{"formula": "N(CH₃)₃(a) → CH₃N(CH₂)CH₃(a) + H(a) on the Rh(111) facet", "xc": "r2SCAN+rVV10//rev-vdW-DF2", "remark": "the same calculation in rev-vdW-DF2 missed its lab check; the slab's lower magnetic state isn't used", "activation barrier from the adsorbed reactant [eV]": 0.68, "energy of the transition state relative to the gas-phase reactant [eV]": -0.91}
{"formula": "reaction iPr-amd* + O* → CH3CH(CH3)NC(CH3)NC(CH3)CH3* + OH* on Cu(111)", "case": "iPr-amd: N,N'-diisopropylacetamidinate", "xc": "r2SCAN+rVV10//rev-vdW-DF2", "remark": "the same calculation in rev-vdW-DF2 missed its lab check", "activation barrier from the separately adsorbed reactants [eV]": 1.01}
{"formula": "SiO2", "sg": "P3121", "case": "α-quartz structure, in shear on (10-11) along [-12-10], other stresses relaxed", "xc": "DFT (r2SCAN)", "remark": "the indices depend on the axes' setting, which may be turned 180° about c from the usual one", "shortest Si-O distance (among the unstrained crystal's neighbours, at the highest stress) [Å]": 1.6, "longest Si-O distance (among the unstrained crystal's neighbours, at the highest stress) [Å]": 1.68}
{"formula": "F interstitial in amorphous In-Ga-Zn-O (In:Ga:Zn = 3:1:2)", "case": "charge -1, as a fluoride ion, with F bonded to Ga at 1.83 Å, In at 2.24 Å", "xc": "DFT (r2SCAN)", "remark": "a learned potential made the glass", "highest harmonic wavenumber of the defect's atoms, with the host held [cm-1]": 511, "Bader charge of that F [e]": -0.79}